Calculated properties

Within DFT (LDA), Pt10SnGe in P-1 (remark: doubtful: it includes the strain energy of another functional's geometry) is found to have an enthalpy of mixing ΔH_mix from the C2/m end members Pt5Ge and Pt5Sn of 13.24 meV per atom.